Simulation summary

At the r²SCAN level, ZnAl14Si [Amm2, orthorhombic] shows a PDOS(E_F) of zinc 3d orbitals per eV per atom of Zn of 0.018, a PDOS(E_F) of aluminum 3p orbitals per eV per atom of Al of 0.24 and a PDOS(E_F) of silicon 3p orbitals per eV per atom of Si of 0.24.

At the r²SCAN level, LaAuZn2Ga [Imm2] shows a PDOS(E_F) of lanthanum 5d orbitals per eV per atom of La of 1.26, a PDOS(E_F) of lanthanum 4f orbitals per eV per atom of La of 0.095, a PDOS(E_F) of gold 5d orbitals per eV per atom of Au of 0.10, a PDOS(E_F) of zinc 3d orbitals per eV per atom of Zn of 0.014, a PDOS(E_F) of gallium 4s orbitals per eV per atom of Ga of 0.051 and a PDOS(E_F) of gallium 4p orbitals per eV per atom of Ga of 0.57.

According to r2SCAN+rVV10, Ca6PtP2 [P-62m, hexagonal] has a PDOS(E_F) of calcium 3d orbitals per eV per atom of Ca of 0.33, a PDOS(E_F) of platinum 5d orbitals per eV per atom of Pt of 0.051 and a PDOS(E_F) of phosphorus 3p orbitals per eV per atom of P of 0.13.

At the r²SCAN level, MoMnIr2 [P4/mmm] shows a PDOS(E_F) of molybdenum 4d orbitals per eV per atom of Mo of 0.63, a PDOS(E_F) of manganese 3d orbitals per eV per atom of Mn of 0.55 and a PDOS(E_F) of iridium 5d orbitals per eV per atom of Ir of 0.51.

According to r²SCAN, K4Ag3F10 [I4/mmm, tetragonal] has a PDOS(E_F) of silver 4d orbitals per eV per atom of Ag of 0.76 and a PDOS(E_F) of fluorine 2p orbitals per eV per atom of F of 0.16.

According to r²SCAN, PdSi2 [Cmce, orthorhombic] has a PDOS(E_F) of palladium 4d orbitals per eV per atom of Pd of 0.22 and a PDOS(E_F) of silicon 3p orbitals per eV per atom of Si of 0.21.

According to r²SCAN, La4C2N5 [C2/m] has a PDOS(E_F) of lanthanum 5d orbitals per eV per atom of La of 0.48, a PDOS(E_F) of lanthanum 4f orbitals per eV per atom of La of 0.079, a PDOS(E_F) of carbon 2p orbitals per eV per atom of C of 0.063 and a PDOS(E_F) of nitrogen 2p orbitals per eV per atom of N of 0.048.

At the r²SCAN level, CaYPtZn [Amm2] shows a PDOS(E_F) of calcium 3d orbitals per eV per atom of Ca of 0.49, a PDOS(E_F) of yttrium 4d orbitals per eV per atom of Y of 0.91, a PDOS(E_F) of platinum 5d orbitals per eV per atom of Pt of 0.097 and a PDOS(E_F) of zinc 3d orbitals per eV per atom of Zn of 0.008.

At the r²SCAN level, Ac2MgRhO6 [P2_1/c, monoclinic] shows a PDOS(E_F) of rhodium 4d orbitals per eV per atom of Rh of 0.92, a PDOS(E_F) of actinium 6d orbitals per eV per atom of Ac of 0.029, a PDOS(E_F) of actinium 5f orbitals per eV per atom of Ac of 0.011 and a PDOS(E_F) of oxygen 2p orbitals per eV per atom of O of 0.11.

At the r2SCAN+rVV10 level, Hg3NbF6 [P-31m, trigonal] shows a PDOS(E_F) of mercury 5d orbitals per eV per atom of Hg of 0.011, a PDOS(E_F) of niobium 4d orbitals per eV per atom of Nb of 0.009 and a PDOS(E_F) of fluorine 2p orbitals per eV per atom of F of 0.002.

At the r²SCAN level, Hf4InAlC2 [P-6m2, hexagonal] shows a PDOS(E_F) of hafnium 5d orbitals per eV per atom of Hf of 0.39, a PDOS(E_F) of indium 5s orbitals per eV per atom of In of 0.028, a PDOS(E_F) of indium 5p orbitals per eV per atom of In of 0.11, a PDOS(E_F) of aluminum 3p orbitals per eV per atom of Al of 0.12 and a PDOS(E_F) of carbon 2p orbitals per eV per atom of C of 0.031.

At the r²SCAN level, NiIr [Pmma, orthorhombic] shows a PDOS(E_F) of nickel 3d orbitals per eV per atom of Ni of 1.01 and a PDOS(E_F) of iridium 5d orbitals per eV per atom of Ir of 1.25.

At the r²SCAN level, YHfAl [P4/nmm, tetragonal] shows a PDOS(E_F) of yttrium 4d orbitals per eV per atom of Y of 0.93, a PDOS(E_F) of hafnium 5d orbitals per eV per atom of Hf of 0.99 and a PDOS(E_F) of aluminum 3p orbitals per eV per atom of Al of 0.43.

At the r²SCAN level, TiVW4 [C2/m, monoclinic] shows a PDOS(E_F) of titanium 3d orbitals per eV per atom of Ti of 1.17, a PDOS(E_F) of vanadium 3d orbitals per eV per atom of V of 1.22 and a PDOS(E_F) of tungsten 5d orbitals per eV per atom of W of 0.44.

According to r²SCAN, NiPdAuSn [F-43m, cubic] has a PDOS(E_F) of nickel 3d orbitals per eV per atom of Ni of 0.67, a PDOS(E_F) of palladium 4d orbitals per eV per atom of Pd of 0.24, a PDOS(E_F) of gold 5d orbitals per eV per atom of Au of 0.11, a PDOS(E_F) of tin 5s orbitals per eV per atom of Sn of 0.071 and a PDOS(E_F) of tin 5p orbitals per eV per atom of Sn of 0.41.

According to r²SCAN, Ti5Ga2C3 [R-3m, rhombohedral] has a PDOS(E_F) of titanium 3d orbitals per eV per atom of Ti of 0.48, a PDOS(E_F) of gallium 4s orbitals per eV per atom of Ga of 0.025, a PDOS(E_F) of gallium 4p orbitals per eV per atom of Ga of 0.14 and a PDOS(E_F) of carbon 2p orbitals per eV per atom of C of 0.031.

According to r²SCAN, Y2PtGe2 [C2/m, monoclinic] has a PDOS(E_F) of yttrium 4d orbitals per eV per atom of Y of 0.85, a PDOS(E_F) of platinum 5d orbitals per eV per atom of Pt of 0.25, a PDOS(E_F) of germanium 4s orbitals per eV per atom of Ge of 0.024 and a PDOS(E_F) of germanium 4p orbitals per eV per atom of Ge of 0.24.

At the r²SCAN level, BaAgAu2Zn2 [P-3m1, trigonal] shows a PDOS(E_F) of barium 5d orbitals per eV per atom of Ba of 0.40, a PDOS(E_F) of silver 4d orbitals per eV per atom of Ag of 0.029, a PDOS(E_F) of gold 5d orbitals per eV per atom of Au of 0.048 and a PDOS(E_F) of zinc 3d orbitals per eV per atom of Zn of 0.003.

According to r²SCAN, Sc4GaSnN [Cmcm, orthorhombic] has a PDOS(E_F) of scandium 3d orbitals per eV per atom of Sc of 0.15, a PDOS(E_F) of gallium 4s orbitals per eV per atom of Ga of 0.001, a PDOS(E_F) of gallium 4p orbitals per eV per atom of Ga of 0.041, a PDOS(E_F) of tin 5s orbitals per eV per atom of Sn of 0.001, a PDOS(E_F) of tin 5p orbitals per eV per atom of Sn of 0.016 and a PDOS(E_F) of nitrogen 2p orbitals per eV per atom of N of 0.004.

At the r²SCAN level, ordered Zr2.5Ti0.5Ru2 [P4/mmm, tetragonal] shows a PDOS(E_F) of zirconium 4d orbitals per eV per atom of Zr of 0.37, a PDOS(E_F) of titanium 3d orbitals per eV per atom of Ti of 0.75 and a PDOS(E_F) of ruthenium 4d orbitals per eV per atom of Ru of 0.22.

At the r²SCAN level, Sc3MgAu4 [R-3m] shows a PDOS(E_F) of scandium 3d orbitals per eV per atom of Sc of 0.75 and a PDOS(E_F) of gold 5d orbitals per eV per atom of Au of 0.075.

According to r²SCAN, Y6PtAs2S3 [C2/m, monoclinic] has a PDOS(E_F) of yttrium 4d orbitals per eV per atom of Y of 0.77, a PDOS(E_F) of platinum 5d orbitals per eV per atom of Pt of 0.12, a PDOS(E_F) of arsenic 4s orbitals per eV per atom of As of 0.004, a PDOS(E_F) of arsenic 4p orbitals per eV per atom of As of 0.092 and a PDOS(E_F) of sulfur 3p orbitals per eV per atom of S of 0.069.

At the r2SCAN+rVV10 level, Ba2MnSbSe5 [Cmc2_1, orthorhombic] shows a PDOS(E_F) of barium 5d orbitals per eV per atom of Ba of 0.066, a PDOS(E_F) of manganese 3d orbitals per eV per atom of Mn of 0.58, a PDOS(E_F) of antimony 5s orbitals per eV per atom of Sb of 0.17, a PDOS(E_F) of antimony 5p orbitals per eV per atom of Sb of 0.044 and a PDOS(E_F) of selenium 4p orbitals per eV per atom of Se of 0.52.

At the r²SCAN level, Pt6SnSb [P4/mmm] shows a PDOS(E_F) of platinum 5d orbitals per eV per atom of Pt of 0.33, a PDOS(E_F) of tin 5s orbitals per eV per atom of Sn of 0.037, a PDOS(E_F) of tin 5p orbitals per eV per atom of Sn of 0.22, a PDOS(E_F) of antimony 5s orbitals per eV per atom of Sb of 0.071 and a PDOS(E_F) of antimony 5p orbitals per eV per atom of Sb of 0.54.